First-principles data

silver indium gallium oxide Ag2InGaO4 (R-3m, No. 166), wavelength: 355, thickness: 2000, diameter: 80, bias: 5, gap: HSE06, bands: semilocal by AMSET (on r²SCAN's bands) => mobility of electrons in the photodiode 213.2 cm²/(V s), mobility of holes in the photodiode 22.7 cm²/(V s)
barium platinum oxide Ba4Pt3O9 (P1, No. 1) by AMSET (on r²SCAN's bands) => mobility of electrons in the photodiode 0.7 cm²/(V s), mobility of holes in the photodiode 0.5 cm²/(V s)
HfO6Si2 (C2/c, No. 15) by AMSET (on r²SCAN's bands) => mobility of electrons in the photodiode 2.4 cm²/(V s), mobility of holes in the photodiode 4.6 cm²/(V s)
yttrium scandium sulfide YSc3S6 (P21/m, No. 11) by AMSET (on r²SCAN's bands) => mobility of electrons in the photodiode 32.1 cm²/(V s), mobility of holes in the photodiode 47.7 cm²/(V s)